Simulation summary

With DFT-r2SCAN, we obtain for Pb8SeS3Te4 in I4/mmm a conduction-band effective mass of 0.18 m_0.

Calculations on the (11-20) surface of α-GeTe in R3m (10.4 Å film) with rSCAN yield a valence band maximum below the vacuum level of 4.9 eV.

With RPBE, we obtain for a neutral vacant Si site (VSi) (site 2 of 8) in GeSi4 in R3m (40-atom cell, Ge-rich) (remark: doubtful: it includes the strain energy of another functional's geometry) a ΔEf of 3.0 eV.

Calculations on InAl2 in P-3m1 with DFT-PBEsol yield a D(E) averaged from about 0.2 eV below to about 0.2 eV above EF of 0.425 states/eV per atom.